DFT results

Σ3 (112)[1-10] symmetric tilt grain boundary of CsCl-structured RuAl with substitutional P on Ru sites, 1.15 solute atoms per nm²
functional: PBEsol
remark: not checked against measurements
segregation energy at the most favourable site relative to the corresponding bulk RuAl site, negative if bound: -1.07 eV